Relaxed structures from a DFT study of CH3 adsorbed on Si-terminated tetragonal MoSi2(112) precovered with 1.8 C6H6 per nm²

They can include metastable forms and reference structures, such as a clean host or a free molecule. Learned potentials proposed many of the starting structures, and made any amorphous part.

A slab (C19H21Mo32Si80), relaxed in rev-vdW-DF2 with the first 64 atoms held:
152
Lattice="12.8556 0 0 -0.0108 12.8556 0 0 0 25" pbc="T T F"
Si 0.033 0.033 6
Si 6.461 0.033 6
Si 3.244 3.247 6
Si 9.672 3.247 6
Si 0.028 6.461 6
Si 6.456 6.461 6
Si 3.239 9.675 6
Si 9.667 9.675 6
Si 4.03 0.817 6.673
Si 10.458 0.817 6.673
Si 0.814 4.031 6.673
Si 7.242 4.031 6.673
Si 4.025 7.245 6.673
Si 10.453 7.245 6.673
Si 0.808 10.459 6.673
Si 7.236 10.459 6.673
Mo 1.63 1.631 7.321
Mo 8.058 1.631 7.321
Mo 4.841 4.845 7.321
Mo 11.269 4.845 7.321
Mo 1.624 8.059 7.321
Mo 8.052 8.059 7.321
Mo 4.836 11.273 7.321
Mo 11.263 11.273 7.321
Si 5.657 2.445 7.968
Si 12.085 2.445 7.968
Si 2.44 5.659 7.968
Si 8.868 5.659 7.968
Si 5.652 8.873 7.968
Si 12.079 8.873 7.968
Si 2.435 12.087 7.968
Si 8.863 12.087 7.968
Si 0.015 0.015 8.641
Si 6.443 0.015 8.641
Si 3.226 3.229 8.641
Si 9.654 3.229 8.641
Si 0.01 6.443 8.641
Si 6.438 6.443 8.641
Si 3.221 9.657 8.641
Si 9.649 9.657 8.641
Mo 4.042 0.829 9.289
Mo 10.47 0.829 9.289
Mo 0.826 4.043 9.289
Mo 7.253 4.043 9.289
Mo 4.037 7.257 9.289
Mo 10.465 7.257 9.289
Mo 0.82 10.471 9.289
Mo 7.248 10.471 9.289
Si 1.642 1.643 9.937
Si 8.069 1.643 9.937
Si 4.853 4.857 9.937
Si 11.281 4.857 9.937
Si 1.636 8.071 9.937
Si 8.064 8.071 9.937
Si 4.847 11.285 9.937
Si 11.275 11.285 9.937
Si 5.639 2.427 10.609
Si 12.066 2.427 10.609
Si 2.422 5.641 10.609
Si 8.85 5.641 10.609
Si 5.633 8.855 10.609
Si 12.061 8.855 10.609
Si 2.417 12.069 10.609
Si 8.845 12.069 10.609
Mo 0.017 0.026 11.232
Mo 6.447 0.017 11.229
Mo 6.438 6.444 11.23
Mo 3.223 3.227 11.254
Mo 9.659 3.224 11.272
Mo 0.01 6.441 11.256
Mo 3.217 9.649 11.262
Mo 9.648 9.653 11.259
Si 0.8 4.031 11.848
Si 4.026 0.817 11.873
Si 10.446 0.821 11.875
Si 7.241 4.019 11.875
Si 4.017 7.249 11.873
Si 10.447 7.244 11.878
Si 0.817 10.446 11.875
Si 7.243 10.447 11.875
Si 1.654 1.626 12.701
Si 8.074 1.641 12.744
Si 8.067 8.073 12.738
Si 4.851 11.279 12.749
Si 4.853 4.863 12.752
Si 11.256 4.855 12.766
Si 1.629 8.062 12.78
Si 11.285 11.283 12.753
Mo 5.63 2.406 13.129
Mo 8.827 5.639 13.13
Mo 5.626 8.84 13.136
Mo 12.052 8.854 13.133
Mo 2.407 12.056 13.133
Mo 8.832 12.053 13.133
Mo 12.052 2.402 13.172
Mo 2.412 5.621 13.156
Si 0.1 0.073 13.813
Si 6.526 0.083 13.808
Si 0.023 6.49 13.839
Si 6.513 6.518 13.815
Si 3.313 3.206 13.868
Si 9.668 3.266 13.879
Si 3.248 9.683 13.875
Si 9.674 9.694 13.869
Si 0.891 3.882 14.285
Si 10.563 0.544 14.488
Si 4.145 0.566 14.481
Si 7.011 4.117 14.475
Si 4.118 7.063 14.472
Si 10.396 7.234 14.482
Si 0.625 10.539 14.483
Si 7.043 10.53 14.48
C 4.592 0.214 16.438
C 11.008 0.186 16.436
C 6.584 4.522 16.423
C 4.546 6.66 16.416
C 10.486 7.103 16.389
C 0.278 11.005 16.432
C 6.675 10.983 16.433
C 6.026 0.522 16.634
C 12.433 0.531 16.636
C 5.135 4.251 16.633
C 4.205 5.229 16.636
C 5.986 6.928 16.643
C 0.551 12.45 16.625
C 6.978 12.418 16.632
H 12.694 1.586 16.748
C 6.921 5.942 16.657
H 10.369 6.048 16.683
C 5.241 10.681 16.681
C 11.709 10.67 16.689
C 4.285 11.633 16.683
C 10.73 11.598 16.685
H 8.023 12.717 16.746
H 1.589 12.773 16.735
H 6.321 1.567 16.75
H 4.822 3.216 16.786
H 3.152 4.976 16.785
H 7.97 6.199 16.809
H 11.453 7.465 16.767
H 6.307 7.963 16.783
H 9.68 7.69 16.858
H 4.955 9.641 16.852
H 11.458 9.624 16.872
H 3.246 11.344 16.856
H 9.699 11.288 16.863
H 3.927 0.89 17.003
H 10.329 0.851 16.996
H 7.236 3.834 16.989
H 3.889 7.341 16.984
H 7.355 10.321 16.998
H 0.974 10.358 16.994

A slab (C19H21Mo32Si80), relaxed in rev-vdW-DF2 with the first 64 atoms held:
152
Lattice="12.8556 0 0 -0.0108 12.8556 0 0 0 25" pbc="T T F"
Si 0.033 0.033 6
Si 6.461 0.033 6
Si 3.244 3.247 6
Si 9.672 3.247 6
Si 0.028 6.461 6
Si 6.456 6.461 6
Si 3.239 9.675 6
Si 9.667 9.675 6
Si 4.03 0.817 6.673
Si 10.458 0.817 6.673
Si 0.814 4.031 6.673
Si 7.242 4.031 6.673
Si 4.025 7.245 6.673
Si 10.453 7.245 6.673
Si 0.808 10.459 6.673
Si 7.236 10.459 6.673
Mo 1.63 1.631 7.321
Mo 8.058 1.631 7.321
Mo 4.841 4.845 7.321
Mo 11.269 4.845 7.321
Mo 1.624 8.059 7.321
Mo 8.052 8.059 7.321
Mo 4.836 11.273 7.321
Mo 11.263 11.273 7.321
Si 5.657 2.445 7.968
Si 12.085 2.445 7.968
Si 2.44 5.659 7.968
Si 8.868 5.659 7.968
Si 5.652 8.873 7.968
Si 12.079 8.873 7.968
Si 2.435 12.087 7.968
Si 8.863 12.087 7.968
Si 0.015 0.015 8.641
Si 6.443 0.015 8.641
Si 3.226 3.229 8.641
Si 9.654 3.229 8.641
Si 0.01 6.443 8.641
Si 6.438 6.443 8.641
Si 3.221 9.657 8.641
Si 9.649 9.657 8.641
Mo 4.042 0.829 9.289
Mo 10.47 0.829 9.289
Mo 0.826 4.043 9.289
Mo 7.253 4.043 9.289
Mo 4.037 7.257 9.289
Mo 10.465 7.257 9.289
Mo 0.82 10.471 9.289
Mo 7.248 10.471 9.289
Si 1.642 1.643 9.937
Si 8.069 1.643 9.937
Si 4.853 4.857 9.937
Si 11.281 4.857 9.937
Si 1.636 8.071 9.937
Si 8.064 8.071 9.937
Si 4.847 11.285 9.937
Si 11.275 11.285 9.937
Si 5.639 2.427 10.609
Si 12.066 2.427 10.609
Si 2.422 5.641 10.609
Si 8.85 5.641 10.609
Si 5.633 8.855 10.609
Si 12.061 8.855 10.609
Si 2.417 12.069 10.609
Si 8.845 12.069 10.609
Mo 0.016 0.02 11.232
Mo 0.021 6.446 11.235
Mo 6.443 0.023 11.256
Mo 3.232 3.236 11.268
Mo 9.652 3.227 11.257
Mo 6.44 6.449 11.25
Mo 3.225 9.656 11.267
Mo 9.643 9.653 11.257
Si 7.231 4.032 11.847
Si 4.03 7.223 11.842
Si 7.224 10.459 11.828
Si 4.027 0.806 11.878
Si 10.453 0.821 11.868
Si 0.815 4.025 11.869
Si 10.445 7.247 11.867
Si 0.807 10.458 11.874
Si 1.642 1.649 12.726
Si 8.07 1.618 12.747
Si 11.278 4.863 12.746
Si 1.616 8.084 12.695
Si 11.269 11.29 12.742
Si 4.843 4.844 12.761
Si 8.06 8.043 12.758
Si 4.827 11.284 12.777
Mo 12.058 2.413 13.132
Mo 12.047 8.839 13.13
Mo 2.39 12.07 13.138
Mo 5.628 2.41 13.16
Mo 2.393 5.625 13.174
Mo 8.844 5.619 13.155
Mo 5.612 8.835 13.158
Mo 8.836 12.049 13.156
Si 0.087 0.104 13.821
Si 0.068 6.524 13.815
Si 6.448 6.459 13.85
Si 6.437 0.048 13.851
Si 9.724 3.215 13.871
Si 3.218 3.257 13.863
Si 9.711 9.637 13.868
Si 3.187 9.747 13.882
Si 7.287 3.908 14.296
Si 3.835 7.34 14.289
Si 7.258 10.365 14.26
Si 10.548 0.627 14.47
Si 3.859 0.884 14.502
Si 0.525 4.135 14.493
Si 10.546 7.042 14.477
Si 0.508 10.581 14.482
C 10.952 0.257 16.424
C 4.024 0.882 16.406
C 0.154 4.563 16.44
C 10.966 6.69 16.431
C 0.11 10.967 16.438
C 12.407 6.968 16.649
C 12.392 0.519 16.665
H 4.878 1.501 16.718
C 11.564 4.288 16.676
C 10.63 5.261 16.676
C 0.491 5.987 16.66
C 11.515 10.702 16.651
C 10.591 11.685 16.651
C 0.455 12.385 16.682
H 12.714 1.553 16.81
H 11.258 3.253 16.843
H 9.58 5.003 16.836
H 1.545 6.25 16.787
H 12.721 8.006 16.774
H 11.2 9.668 16.804
H 9.535 11.443 16.793
H 1.506 12.632 16.841
H 4.16 12.708 16.768
H 3.11 1.29 16.866
H 10.292 0.947 16.977
H 0.815 3.881 17.001
H 10.312 7.381 16.991
H 0.76 10.27 16.994
H 5.464 6.222 17.239
H 7.831 6.98 17.154
C 5.699 7.287 17.306
C 7.028 7.713 17.261
C 7.326 9.074 17.346
H 8.368 9.406 17.326
C 4.669 8.225 17.436
H 3.63 7.889 17.49
C 4.967 9.586 17.518
C 6.295 10.013 17.471
H 6.53 11.078 17.544
H 4.16 10.317 17.618

A slab (C19H21Mo32Si80), relaxed in rev-vdW-DF2 with the first 64 atoms held:
152
Lattice="12.8556 0 0 -0.0108 12.8556 0 0 0 25" pbc="T T F"
Si 0.033 0.033 6
Si 6.461 0.033 6
Si 3.244 3.247 6
Si 9.672 3.247 6
Si 0.028 6.461 6
Si 6.456 6.461 6
Si 3.239 9.675 6
Si 9.667 9.675 6
Si 4.03 0.817 6.673
Si 10.458 0.817 6.673
Si 0.814 4.031 6.673
Si 7.242 4.031 6.673
Si 4.025 7.245 6.673
Si 10.453 7.245 6.673
Si 0.808 10.459 6.673
Si 7.236 10.459 6.673
Mo 1.63 1.631 7.321
Mo 8.058 1.631 7.321
Mo 4.841 4.845 7.321
Mo 11.269 4.845 7.321
Mo 1.624 8.059 7.321
Mo 8.052 8.059 7.321
Mo 4.836 11.273 7.321
Mo 11.263 11.273 7.321
Si 5.657 2.445 7.968
Si 12.085 2.445 7.968
Si 2.44 5.659 7.968
Si 8.868 5.659 7.968
Si 5.652 8.873 7.968
Si 12.079 8.873 7.968
Si 2.435 12.087 7.968
Si 8.863 12.087 7.968
Si 0.015 0.015 8.641
Si 6.443 0.015 8.641
Si 3.226 3.229 8.641
Si 9.654 3.229 8.641
Si 0.01 6.443 8.641
Si 6.438 6.443 8.641
Si 3.221 9.657 8.641
Si 9.649 9.657 8.641
Mo 4.042 0.829 9.289
Mo 10.47 0.829 9.289
Mo 0.826 4.043 9.289
Mo 7.253 4.043 9.289
Mo 4.037 7.257 9.289
Mo 10.465 7.257 9.289
Mo 0.82 10.471 9.289
Mo 7.248 10.471 9.289
Si 1.642 1.643 9.937
Si 8.069 1.643 9.937
Si 4.853 4.857 9.937
Si 11.281 4.857 9.937
Si 1.636 8.071 9.937
Si 8.064 8.071 9.937
Si 4.847 11.285 9.937
Si 11.275 11.285 9.937
Si 5.639 2.427 10.609
Si 12.066 2.427 10.609
Si 2.422 5.641 10.609
Si 8.85 5.641 10.609
Si 5.633 8.855 10.609
Si 12.061 8.855 10.609
Si 2.417 12.069 10.609
Si 8.845 12.069 10.609
Mo 0.018 0 11.245
Mo 6.451 0.018 11.232
Mo 9.64 3.242 11.249
Mo 6.446 6.447 11.234
Mo 3.224 3.228 11.261
Mo 0.009 6.442 11.261
Mo 3.215 9.651 11.257
Mo 9.646 9.66 11.264
Si 4.019 0.823 11.879
Si 10.45 0.801 11.889
Si 0.817 4.031 11.862
Si 7.243 4.022 11.874
Si 4.007 7.248 11.879
Si 10.451 7.226 11.852
Si 0.806 10.454 11.871
Si 7.243 10.464 11.883
Si 8.066 1.65 12.711
Si 8.048 8.084 12.696
Si 4.846 11.294 12.745
Si 1.635 1.632 12.769
Si 11.282 4.83 12.757
Si 4.848 4.865 12.753
Si 1.629 8.065 12.793
Si 11.277 11.269 12.767
Mo 5.624 2.413 13.135
Mo 12.062 2.407 13.059
Mo 5.62 8.844 13.135
Mo 12.047 8.836 13.144
Mo 2.413 12.054 13.141
Mo 2.415 5.622 13.155
Mo 8.82 5.627 13.169
Mo 8.836 12.077 13.167
Si 0.046 0.06 13.843
Si 6.521 0.108 13.819
Si 9.69 3.269 13.85
Si 6.496 6.531 13.816
Si 3.264 3.234 13.877
Si 0.052 6.439 13.863
Si 3.264 9.672 13.863
Si 9.638 9.74 13.872
Si 10.322 7.305 14.293
Si 0.783 3.866 14.436
Si 4.122 0.604 14.49
Si 10.46 0.924 14.529
Si 6.944 4.146 14.492
Si 4.109 7.043 14.489
Si 0.807 10.396 14.463
Si 6.969 10.578 14.486
C 4.593 0.275 16.444
C 0.294 3.481 16.378
C 6.581 4.571 16.444
C 4.547 6.703 16.442
C 0.625 10.264 16.359
C 6.629 11.006 16.444
C 11.002 1.432 16.46
C 6.036 0.558 16.634
C 0.564 2.041 16.632
C 10.742 2.887 16.641
C 11.72 3.824 16.595
H 12.413 10.347 16.62
C 6.966 12.433 16.642
C 12.439 1.108 16.666
H 6.35 1.598 16.744
C 5.137 4.3 16.686
H 11.462 4.879 16.718
C 4.207 5.277 16.691
C 6.926 5.994 16.66
C 5.989 6.977 16.652
H 0.973 9.268 16.679
C 5.189 10.731 16.7
C 4.256 11.705 16.705
H 1.603 1.735 16.788
H 9.714 3.2 16.847
H 7.98 6.255 16.784
H 6.307 8.015 16.776
H 8.021 12.7 16.752
H 12.698 0.07 16.89
H 4.83 3.265 16.857
H 0.969 4.142 16.948
H 3.157 5.029 16.86
H 4.885 9.698 16.878
H 1.19 11.032 16.906
H 3.211 11.449 16.887
H 3.945 0.968 17.007
H 7.242 3.886 17.003
H 3.892 7.398 16.996
H 7.304 10.328 16.993
H 10.348 0.812 17.096
